Simulation summary

Within r²SCAN+rVV10, AgCdInSe3 (C2221) is found to have an energy of formation of -0.57 eV/atom. tetragonal MoGa2O6 (P42/mnm, tetragonal) was studied in r²SCAN+rVV10, where its energy of formation equals -2.07 eV/atom. Within DFT-r2SCAN, cubic AlIrMg2 (F-43m, cubic) is found to have an energy of formation of -0.44 eV/atom. Within DFT-r2SCAN, trigonal Ta4Sr5O15 (P-3c1, trigonal) is found to have an energy of formation of -3.33 eV/atom. Within DFT-r2SCAN, rhombohedral Cu2NiSc (R-3m, rhombohedral) is found to have an energy of formation of -0.25 eV/atom. Within r²SCAN+rVV10, cubic ZrBa6S8 (Fm-3m, cubic) is found to have an energy of formation of -2.31 eV/atom. Within DFT-r2SCAN, tetragonal HfS (P4/nmm, tetragonal) is found to have an energy of formation of -1.45 eV/atom. Within r²SCAN+rVV10, orthorhombic Na5CsTe3 (Cmcm, orthorhombic) is found to have an energy of formation of -1.12 eV/atom. Within r²SCAN+rVV10, LiZr3In4 (P4/mmm) is found to have an energy of formation of -0.43 eV/atom. tetragonal Nb3Ge (P42/n, tetragonal) was studied in r²SCAN+rVV10, where its energy of formation equals -0.39 eV/atom. Within DFT-r2SCAN, monoclinic V3Sc2O8 (C2/m, monoclinic) is found to have an energy of formation of -3.04 eV/atom. Within DFT-PBEsol, orthorhombic Pd5Mn3 (Cmmm, orthorhombic) is found to have an energy of formation of -0.20 eV/atom. rhombohedral Zr5P2Te4 (R-3m, rhombohedral) was studied in r²SCAN+rVV10, where its energy of formation equals -1.28 eV/atom. Within DFT-r2SCAN, cubic RuReTi2 (Fm-3m, cubic) is found to have an energy of formation of -0.62 eV/atom. Sr2CuZn2 (C2/m) was studied in r²SCAN+rVV10, where its energy of formation equals -0.14 eV/atom. monoclinic Ag3RbS2 (C2/m, monoclinic) was studied in DFT-r2SCAN, where its energy of formation equals -0.49 eV/atom.